Relaxed structures from a DFT study of one impact of a neutral 50 eV Ne atom on fluorinated monoclinic HfO2(-111), with 18.3 F per nm²; incident along the normal, on a line that passes 1.14 Å from F 1.0 Å above the top and 1.30 Å from Hf 0.5 Å below the top

They can include metastable forms, forms that only their symmetry keeps from distorting, and reference structures, such as a clean host or a free molecule. Many lattices were held, and may come from another functional. Learned potentials proposed many of the starting structures, and made any amorphous part.

A slab after an impact (48 F, 36 Hf, 1 Ne and 48 O atoms), relaxed in r2SCAN with the first 45 atoms held:
133
Lattice="11.8704 0 0 -4.9449 11.0328 0 0 0 24.8" pbc="T T F"
F 9.338 1.95 2.002
F 3.736 5.632 2
F -1.868 9.308 2
F 6.496 1.331 2.55
F 0.893 5.012 2.549
F 7.156 8.689 2.55
F 2.478 2.905 2.79
F 8.741 6.584 2.793
F 3.136 10.257 2.793
F -0.059 2.375 2.91
F 6.208 6.051 2.912
F 0.603 9.726 2.913
F 7.902 3.656 3.112
F 2.297 7.333 3.113
F -3.308 11.009 3.113
F 10.588 0.273 3.436
F 4.982 3.952 3.436
F -0.624 7.63 3.437
O 4.238 0.622 3.831
Hf 9.644 2.478 3.787
O -1.368 4.301 3.831
Hf 4.039 6.155 3.787
O 4.898 7.978 3.832
Hf -1.566 9.832 3.787
Hf 6.326 0.195 4.047
Hf 0.721 3.875 4.045
Hf 6.986 7.552 4.046
Hf 3.796 2.488 4.232
Hf -1.809 6.166 4.234
Hf 4.457 9.844 4.234
F 8.348 0.873 4.5
F 2.743 4.551 4.499
F -2.862 8.229 4.502
Hf 0.484 0.349 4.714
Hf 6.749 4.027 4.713
Hf 1.144 7.705 4.713
F 1.806 2.053 4.871
O 5.873 2.157 4.941
F 8.072 5.729 4.874
O 0.267 5.835 4.941
F 2.467 9.407 4.875
O 6.533 9.512 4.942
O -0.677 2.062 5.205
O 5.588 5.74 5.205
O -0.017 9.419 5.206
O 8.502 3.217 5.457
O 2.883 6.894 5.45
O -2.714 10.593 5.468
O 3.758 2.875 6.222
O -1.783 6.599 6.168
O 4.496 10.31 6.16
O 6.585 0.207 6.498
O 1.005 3.851 6.493
O 7.257 7.581 6.483
O 0.23 0.281 6.79
O 6.463 3.942 6.825
O 0.873 7.607 6.842
Hf 5.472 1.998 7.141
Hf -0.107 5.672 7.133
Hf 6.149 9.333 7.098
Hf -0.333 2.313 7.162
O 4.844 7.782 7.247
O 4.182 0.444 7.29
O -1.393 4.091 7.295
Hf 5.965 6.016 7.304
Hf 0.394 9.683 7.341
Hf 8.503 3.526 7.533
O 4.012 5.327 7.543
Hf 2.916 7.131 7.521
O -1.574 9.085 7.549
Hf -2.683 10.858 7.527
O 9.663 1.719 7.634
Hf 8.351 0.103 7.717
Hf -2.826 7.487 7.715
Hf 2.758 3.766 7.84
O 8.026 5.585 7.953
O 2.473 9.19 8.003
O 1.457 1.908 8.298
O 7.234 1.923 8.325
O -3.955 9.319 8.33
O 1.613 5.516 8.384
O -1.187 6.511 8.65
O 5.114 10.198 8.625
O 4.457 2.837 8.764
O 6.009 6.379 9.332
O 0.524 10.091 9.347
O 2.687 0.037 9.648
Ne -0.515 3.224 9.56
O 8.589 3.744 9.583
O 3.222 7.261 9.587
O 7.993 0.012 9.807
O -3.216 7.373 9.832
F 0.104 0.209 9.976
O 2.361 3.569 10.038
F 0.731 7.522 10.026
Hf 7.719 5.534 10.091
Hf 2.241 9.046 10.181
Hf 1.579 1.656 10.408
F 6.378 3.828 10.429
Hf 7.822 2.032 10.49
O 9.801 1.69 10.636
F -0.008 5.213 10.617
F 6.326 8.853 10.612
Hf -3.481 9.364 10.565
Hf 4.999 10.694 10.605
Hf 1.985 5.683 10.706
Hf -1.228 6.933 10.736
F 5.755 1.419 10.82
Hf 4.408 3.422 10.838
O -1.492 8.951 10.841
O 4.046 5.329 10.952
Hf -0.547 10.709 11.045
Hf 4.876 7.195 11.097
O 3.986 9.102 11.193
F 3.367 1.691 11.438
F 9.318 5.56 11.434
F 6.681 6.178 11.703
F 0.27 2.245 11.789
F 2.353 7.324 11.828
F 1.19 9.792 11.751
F -3.291 11.03 11.821
F 8.249 0.774 12.205
F 8.288 3.145 12.197
F -3.686 8.455 12.228
F 10.821 0.097 12.412
F 1.906 4.713 12.353
F -0.36 7.036 12.422
F 5.03 3.257 12.619
Hf 10.061 2.106 12.763
F -0.754 10.785 12.922
F 4.829 7.268 12.975
F -1.194 3.832 13.194
F 9.738 1.496 14.509
